MnGeTe3 (R-3), sheet, 2 layers by HSE12 -> calculated band gap 0.0 eV
YScCS (R3m), (11-20) slab, 3.6 Å thick film by r2SCAN+D3(BJ)-ATM -> calculated band gap 1.7 eV
TlCu3Se2, (100)-oriented film, around 14 angstroms thick, outermost selenium swapped out for sulfur by DFT-HSE06 -> calculated band gap 1.0 eV
ScGaAl2O6 (P-3m1) by DFT-HSE06 -> calculated band gap 5.2 eV
Y2Au2Pb (P42/mnm), (100) slab, 15.9 Å thick film by DFT-HSE06 -> calculated band gap 0.0 eV
InAl4As3Sb2 (Cm), (010) surface, 4.2 Å film by DFT-HSE06 -> calculated band gap 2.3 eV
Y6MnSn2, (10-10)-oriented film, approximately 14 Å thick, indexed in the unit cell of the ordered structure by PBEsol+DMFT -> calculated band gap 0.0 eV
half-Heusler HfNiSi by DFT (LDA) -> calculated band gap 0.7 eV